Computed values

Compound & Symmetry & System & Functional & Remark & Result \\
\hline
TcPt$_3$O$_6$ & Cmmm & - & r²SCAN & - & electronic density of states near the Fermi level (within about 0.2 eV) 0.323 states/eV per atom \\
SiHBr$_3$ & P6$_3$ & - & DFT-LDA & - & reciprocal of the direction-averaged inverse hole effective mass 2.339 m0 \\
Zr4Co3NiSi4 & I-42m & +0.5% biaxial strain in the (001) plane & PBEsol+DMFT & - & maximum dynamically screened moment of a d shell in the paramagnetic state 0.374 Bohr magnetons; largest unscreened (instantaneous) d-shell local moment 1.420 Bohr magnetons; QP mass enhancement 1.252 \\
Al$_5$P$_2$Bi$_3$ & Imm2 & - & MACE-MPA-0 (machine-learned potential) & - & bulk modulus B$_0$ 59 GPa \\
In2PbFeCl6 & R-3 & -2.4% uniaxial strain along [11-20] & GGA-PBEsol & - & unit cell dimension c 16.90 Å; density 4.353 g/cm^3; average nearest-neighbor distance 2.591 Å; shortest bond length from In to its first coordination sphere 3.068 Å; maximum first-shell bond length around indium 3.213 Å; mean lateral strain ε$_{lat}$ 1.118 % \\
Cu$_2$GaAlS$_2$Se$_2$ & C2 & - & GGA-PBEsol & - & CBM effective mass 0.13 m0 \\
Cs$_2$AgCoCl$_6$ & P-3m1 & - & PET-OMat-S (machine-learned potential) & - & formation energy per atom -1.3 eV atom⁻¹ \\
CsNa$_2$AsO$_4$ & I-42m & - & MACE-MPA-0+D3(BJ) (machine-learned potential) & without LO-TO splitting & highest phonon wavenumber at q = 0 (without LO–TO splitting) 759 cm⁻¹ \\